DFT results

formula  space group  system  functional  E_surf [J/m2]
(100) In₃N₂As surface  Imm2, #44  5.6 Å thick film  GGA-PBEsol  0.91